DFT results

amorphous InGaZnO4, O atom (bonded to 2 In, 1 Ga and 1 Zn; 2.77 Å from the defect) at an O vacancy holding one H (charge -1; as H on metal; the missing O was bonded to 2 In and 1 Ga; nearest metals Ga at 2.1 Å, Ga at 2.3 Å, In at 2.6 Å, In at 2.8 Å and In at 3.5 Å) by DFT (r2SCAN) (remark: such values missed their lab check; a learned potential made the glass; it may ionize in a larger cell; metals trap two of the electrons, and in HSE06 such forms are almost never as stable as charge +1) => electric quadrupole coupling constant C_Q of the O-17 nucleus 5.29 MHz, quadrupolar asymmetry 0.46